formula  system  theory  remark  result
pristine (100) surface of TiC  tricarbonyl(trimethylenemethane)ruthenium adsorbed on a full inhibitor layer of butanethiol (bound by BuSH → C4H9S* + H*; 2.5 per nm²), less one molecule per cell,, 1.21 nm² cell  r2SCAN+rVV10  -  shortest distance from the molecule's O to the surface's Ti 2.03 Å; shortest distance from the molecule's C to the surface's C 1.46 Å; height of the precursor's Ru above the undisturbed layer's top heavy atom -1.6 Å; net Bader charge of the adsorbed molecule -1.64 e
pristine (100) surface of TiN  Mo(CO)6 adsorbed on a full inhibitor layer of bis(dimethylamino)dimethylsilane (bound by SiMe2(NMe2)2 → SiC4H12N* + C2H6N*; 1.1 per nm²), less one molecule per cell,, 1.78 nm² cell  r2SCAN+rVV10  its electronic state is in doubt  shortest distance from the molecule's O to the surface's Ti 2.12 Å; shortest distance from the molecule's C to the surface's Ti 2.11 Å; height of the precursor's Mo above the undisturbed layer's top heavy atom 0.6 Å; net Bader charge of the adsorbed molecule -1.41 e